{"formula": "clean (110) surface of RuAl", "case": "surface Ru atom (bonded to 6 Al and 4 Ru, and to Ti of the adsorbate; 0.1 Å below the adsorbate-free surface's top heavy atom) beside intact adsorbed TiBr4, coverage 1.00 per nm²", "xc": "r²SCAN ΔSCF on r²SCAN+rVV10 geometries", "remark": "its lab check passed, but had no case like this; partly dissociated, with a bond stretched by over 18%; at best metastable, as a reacted form is lower", "ruthenium 3d5/2 core-electron binding energy shift (ΔCEBE) from the same level in the substrate [eV]": 0.50, "initial-state term of ΔE_B(Ru 3d5/2) relative to the substrate line [eV]": 0.22, "Ru 3d5/2 final-state shift vs. the substrate line [eV]": 0.28}